DFT results

r²SCAN+rVV10 predicts that Te-I has a ρ_calc of 6.19 g/cm3, an energy relative to the most stable decomposition products of -2 meV atom⁻¹ and an E_coh per atom of 2.51 eV/atom. In the lab, Te (P3121) shows a density of 6.24 g/cm³ (hexagonal-rhombohedral, 293 K) and a cohesive energy of 199 kJ/mol (enthalpy of atomization). r²SCAN+rVV10 predicts that Ba2Mg3H10 (C2/m) has a ρ_calc of 3.16 g/cm3, an energy relative to the most stable decomposition products of -2 meV atom⁻¹ and an E_coh per atom of 2.71 eV/atom.